Computed values

clean bixbyite In2O3(111), top In atom (originally bonded to 5 O) carrying 1 acac (the surface has 1 H on its O atoms), in-plane supercell area: 1.78 nm2 | r2SCAN+rVV10 (remark: a state may be metastable) | Bader atomic charge of In: 1.94 e | total ligand charge by Bader partitioning: -0.76 e | outward atomic displacement of In: 0.03 Å | shortest bond length between the In atom and the surface: 2.08 Å | N_b(In–surface), remaining: 5
monoclinic arsenic triselenide, In(As), 4e site, 3-fold Se coordination, ⟨d⟩ = 2.42 Å | r2SCAN+rVV10 | Bader charge of the In atom in charge state 0: 1.11 e | Bader charge of the In atom in charge state -1: 0.87 e | Bader charge of the In atom in charge state -2: 0.66 e
InF3(01-12), top In atom (originally bonded to 6 F) carrying 2 OCH3 (the surface has 2 F fewer), 1.17 nm² cell | r2SCAN+rVV10 | Bader atomic charge of In: 2.16 e | total ligand charge by Bader partitioning: -1.23 e | outward atomic displacement of In: 0.01 Å | shortest bond length between the In atom and the surface: 2.08 Å | N_b(In–surface), remaining: 4
rhombohedral barium titanate, In(Ba) | r²SCAN | Bader charge of the In atom in charge state +1: 1.91 e | Bader charge of the In atom in charge state 0: 1.40 e | Bader charge of the In atom in charge state -1: 0.84 e
clean GaN(0001)-2×2 with Ga adatoms, strained by +3.0% in its plane, neutral In atom on Ga's site, 1.11 nm² simulation cell | r2SCAN+rVV10 | Bader charge of the In atom (in an adatom's place): 0.14 e | Bader charge of the In atom (in the top atomic layer (a site that bears an adatom)): 0.89 e | Bader charge of the In atom (in the top atomic layer (a threefold site)): 1.43 e | Bader charge of the In atom (in the third atomic layer): 1.55 e | Bader charge of the In atom (in the fifth atomic layer): 1.57 e
H-covered AlN(0001), neutral In atom on Al's site, H on three top atoms in four, 1.00 nm² cell | r2SCAN+rVV10 (remark: includes a rearrangement of the surface; charges from the smooth valence density) | Bader charge of the In atom (in the top atomic layer (a covered site)): 1.35 e | Bader charge of the In atom (in the top atomic layer (a threefold site)): 1.53 e | Bader charge of the In atom (in the third atomic layer): 1.49 e | Bader charge of the In atom (in the fifth atomic layer): 1.52 e